DFT (PBE) predicts that orthorhombic CrW₂O₉ in Cmmm (keeping the W₂MoO₉ lattice) has an average DOS within approximately ±0.4 eV of the Fermi level of 0.278 states/eV per atom and a maximum local spin moment of 0.056 Bohr magnetons. revPBE+D3(BJ) gives InGa3Se4 in P3m1 (+1.2% uniaxial strain along [11-20]) an atomic volume of 26 Å3/atom. SevenNet-0 (machine-learned potential) gives hexagonal Ta₂AsP in P6̄m2 (+3% uniaxial deformation along [112̄0]) (remark: without LO-TO splitting) a highest-frequency Γ mode without LO–TO splitting of 298 cm-1. r2SCAN meta-GGA predicts that monoclinic ZnCd₃S₃Se in Pm (+2.25% strain along the [010] axis, no transverse cell relaxation) has an orientationally averaged effective hole mass (harmonic average) of 0.439 m_e, a strain energy of 2.854 meV atom⁻¹ and an applied uniaxial stress (σ > 0 for tension) of 1.893 GPa. DFT (PBEsol) gives a two-dimensional crystal of TiHfS₆ a unit cell dimension a of 3.476 Å, a unit-cell parameter b of 4.972 Å, a mean nearest-neighbour (NN) spacing of 2.295 Å, a separation of the outermost nuclei along the surface normal of 5.745 Å, a minimum first-shell coordination distance d_min of Ti of 2.480 Å and a first-shell Ti bond distance (max.) of 2.627 Å. WC gives cubic Ga₂PdLi in Fm3̄m (remark: without LO-TO splitting) a highest-frequency Γ mode without LO–TO splitting of 370 cm-1. DFT (PBEsol) predicts that tetragonal InLiO₂ (+2% uniaxial deformation along [001]) (remark: without LO-TO splitting) has a highest-frequency Γ mode without LO–TO splitting of 552 cm-1. DFT (PBE) gives Cd5ZnSSe5 in Pm (+2.4% uniaxial strain along [010]) a strain energy of 2.018 meV atom⁻¹ and an applied uniaxial stress (σ > 0 for tension) of 1.038 GPa. PBE+D4 gives trigonal Ag₃IBr₂ in P3̄m1 a calculated direct band gap of 0.795 eV. rigid-ion Morse (force field) predicts that Zr3TiO8 in I-42m (-1% biaxial strain in the (001) plane) has an atomic volume of 11 Å3/atom. DFT (PBE) gives monoclinic InCuBr₄ in C2/m a calculated direct band gap of 0.425 eV. DFT (PBEsol) gives orthorhombic TiSiO₄ in Cmmm an orientationally averaged effective hole mass (harmonic average) of 1.788 m_e, a polycrystalline shear modulus in the Voigt-Reuss-Hill approximation of 147.7 GPa, a polycrystalline Young's modulus (Hill) of 371.9 GPa, a Voigt-Reuss-Hill Poisson ratio ν_VRH of 0.259 and a longitudinal wave speed cL in a polycrystal of 10.38 km/s.